Simulation summary

According to DFT-r2SCAN, a Pt$_4$Cu$_3$Al(100) slab in C2/m, monoclinic (7.9 Å thick film) has a calculated energy band gap of 0.00 eV.